First-principles data

When LaPdSi₂ in Cmcm, orthorhombic is calculated with BLYP, the N(E) within ~0.2 eV of EF is 0.408 states/eV per atom. When InGaN2 in R-3m is calculated with SevenNet-0 (machine-learned potential), the average volume per atom is 12 A^3/atom. We ran GGA-PBEsol on Rh2CoGe in I4/mmm and found that its bulk elastic modulus is 236 GPa. When Au3Ga in Immm is calculated with r²SCAN, the average volume per atom is 17 A^3/atom.